DFT results

crystal	space group	system	functional	surface formation energy [J m-2]
(130) Ba2InGaO5 surface	Imma	terminated by a half layer of Ga, with O beneath	DFT (r2SCAN)	1.39